Q: What does DFT-r2SCAN give for trigonal KBiMgF6 (P-31c, no. 163)?
A: The main component Vzz of the EFG tensor at F is 4.37 ×10²¹ V/m² and the EFG asymmetry (F) is 0.63.

Task: estimate the DFT-r2SCAN result for SrSbF5 (Pbcm).
Answer: main component Vzz of the EFG tensor at Sr 1.38 ×10²¹ V/m², EFG asymmetry (Sr) 0.08, Sr NQCC (absolute value) 10.2 MHz, highest Sr NQR frequency 1.70 MHz, main component Vzz of the EFG tensor at Sb -31.8 ×10²¹ V/m² and EFG asymmetry (Sb) 0.21